Q: What does HSE06 give for near-interfacial O_i defect in an a-HfO2/a-In3GaZn2O8 stack (5.8 Å into the amorphous In3GaZn2O8 from interface 2, bonded to 1 O at charge +2, bonded to 1 Ga + 2 In + 1 Zn at charge -2) (remark: one site in one model; a metastable level; the glass itself may hold the carrier; the defect moves or rebonds away from this site; not converged with the cell's size; this method missed its lab check)?
A: The defect level (+1/0) above E_V of a-In3GaZn2O8 is 0.69 eV, the trap level (+1/0) below E_C of a-In3GaZn2O8 is 1.57 eV, the defect level (+1/0) above E_V of a-HfO2 is 0.89 eV, the trap level (+1/0) below E_C of a-HfO2 is 4.67 eV, the defect level (-1/-2) above E_V of a-In3GaZn2O8 is 1.36 eV and the trap level (-1/-2) below E_C of a-In3GaZn2O8 is 0.90 eV.